Calculated properties

Compound; System; Functional; Local magnetic moment in the atomic spheres of the Pt at 21.64 fs [Bohr magnetons]; Local magnetic moment in the atomic spheres of the Pt at 39.55 fs [Bohr magnetons]; Local magnetic moment in the atomic spheres of the Pt at 63.12 fs [Bohr magnetons]; Local magnetic moment in the atomic spheres of the Pt at 85.58 fs [Bohr magnetons]; Local magnetic moment in the atomic spheres of the Pt at 118.26 fs [Bohr magnetons]; Local magnetic moment in the atomic spheres of the Pt at 160.26 fs [Bohr magnetons]
Pt(100) without adsorbates; recoil ejection of Pt from the surface, outermost Pt atom (8 Pt–Pt bonds to the surface) given a recoil energy of 7.418 eV along the outward normal, 1.23 nm² cell, 0 K, single trajectory; r2SCAN molecular dynamics; 0.00; 0.00; 0.00; 0.58; 0.87; 0.98